First-principles data

According to DFT (r2SCAN), Al3GaPAs3 (Pm) has an isotropic aggregate V_S of 3.537 km s⁻¹ and a θ_D from the mean sound velocity of 415.8 K.
At the DFT (r2SCAN) level, Mo2Nb (Fmmm) shows an isotropic aggregate V_S of 3.214 km s⁻¹ and a θ_D from the mean sound velocity of 422.2 K.
At the PET-OMAD-S (machine-learned potential) level, WMoNaCs3O8 (P3m1) shows an isotropic aggregate V_S of 1.568 km s⁻¹ and a θ_D from the mean sound velocity of 191.4 K.
According to Stillinger-Weber (force field), Hg2Zn2Se3S (C2) has an isotropic aggregate V_S of 1.912 km s⁻¹ and a θ_D from the mean sound velocity of 219.5 K.
At the MACE-MPA-0 (machine-learned potential) level, Hf4Sn2Bi3Sb3 (Fmm2) shows an isotropic aggregate V_S of 1.832 km s⁻¹ and a θ_D from the mean sound velocity of 208.9 K.
At the DFT (r2SCAN) level, BiInCs2IBr5 (P1) (remark: doubtful) shows an isotropic aggregate V_S of 1.113 km s⁻¹ and a θ_D from the mean sound velocity of 107.1 K.
According to DFT (PBEsol), AuLaSrSTe2 (Cmcm) has an isotropic aggregate V_S of 1.984 km s⁻¹ and a θ_D from the mean sound velocity of 216.6 K.
According to DFT (PBEsol), Zn2Cd4SeS3Te2 (C2) has an isotropic aggregate V_S of 1.811 km s⁻¹ and a θ_D from the mean sound velocity of 204.7 K.
At the DFT (PBEsol) level, Cs2Ga2BiAsO (Cm) shows an isotropic aggregate V_S of 1.622 km s⁻¹ and a θ_D from the mean sound velocity of 175.0 K.
According to DFT (PBEsol), Au2RbCs3P2 (Pm) has an isotropic aggregate V_S of 1.076 km s⁻¹ and a θ_D from the mean sound velocity of 112.6 K.
At the DFT (PBEsol) level, In2AlGaS4 (P1) shows an isotropic aggregate V_S of 1.902 km s⁻¹ and a θ_D from the mean sound velocity of 218.8 K.
At the PET-OMat-S (machine-learned potential) level, NiIr3Co (Cm) shows an isotropic aggregate V_S of 2.833 km s⁻¹ and a θ_D from the mean sound velocity of 397.5 K.
At the DFT (PBEsol) level, ordered AlAs0.2Sb0.8 (I-4) shows an isotropic aggregate V_S of 2.712 km s⁻¹ and a θ_D from the mean sound velocity of 296.3 K.
At the DFT (r2SCAN) level, Mn4Ca2N2AsP (Amm2) (remark: not the ground state; doubtful) shows an isotropic aggregate V_S of 3.664 km s⁻¹ and a θ_D from the mean sound velocity of 497.4 K.
At the PET-MAD-S 1.6 (machine-learned potential) level, Sc4Pd4Ag3Au (Imm2) shows an isotropic aggregate V_S of 2.122 km s⁻¹ and a θ_D from the mean sound velocity of 272.2 K.
At the DFT (PBEsol) level, K5H4F (Immm) shows an isotropic aggregate V_S of 2.679 km s⁻¹ and a θ_D from the mean sound velocity of 318.9 K.